compound, system, functional, remark, energy barrier from the adsorbed reactants to the transition state [eV], transition-state energy relative to the separated reactants [eV], "Ea,rev (from adsorbed products) [eV]"
α-cristobalite SiO₂(101) with 4.9 NH₂ per nm², "etch step (*O)SiF3 + Cl2(g) → *OCl + SiClF3(g) (Cl2 breaking the last Si-O back bond; once the site has reacted with 2 HF), supercell cross-section 1.63 nm²", HSE06-D3(BJ)//r2SCAN+rVV10 with a ωB97M-V cluster correction, "r2SCAN+rVV10 missed its lab check on barriers; a lower path may exist; the surface is metastable, as it has a lower form", 3.72, 3.31, 2.07